Simulation summary

Formula & Symmetry & System & Method & Remark & Top optical phonon [cm⁻¹] \\
\hline
barium aluminum niobate (Ba$_{2}$AlNbO$_{6}$) & Fm$\bar{3}$m & - & GGA-PBEsol & without LO-TO splitting & 760 \\
Ti3Pb & P63/mmc & - & HSE & without LO-TO splitting & 275 \\
CuNiMg$_{4}$ & I422 & - & r²SCAN & without LO-TO splitting & 285 \\
MgRaPH & P3m1 & ε$_{biax}$ = +0.5% in the (0001) plane & rVV10+SOC & without LO-TO splitting & 1003 \\